With rVV10, we obtain for TiZr<sub>3</sub>S<sub>8</sub> [R-3m, No. 166] a cell volume per atom of 22.8 Å^3/atom. With MACE-MPA-0+D3(BJ) (machine-learned potential), we obtain for Co<sub>4</sub>P<sub>4</sub>SeS<sub>3</sub> [R3, No. 146] (+2.4% biaxial strain in the (10-10) plane) an energy difference ΔE with respect to the unstrained lattice of 15.51 meV/atom and an average of the two in-plane principal stresses (tension taken as positive) of 7.385 GPa.